According to r2SCAN, NiPt7Al4 in No. 6 has an average bond length from Pt to its 13 closest atoms of 2.783 Å and an average bond length from Ni to its 13 closest atoms of 2.746 Å.